First-principles data

CsAg2Te2 (space group P-1), (011) surface
functional: r2SCAN meta-GGA
r2SCAN-calculated adsorption energy E_ads for HCOO: -1.16 eV